First-principles data

With PET-OMAD-S (machine-learned potential), we obtain for MoAl₅ [No. 167] an energy relative to the P321 structure of -1.27 meV/atom.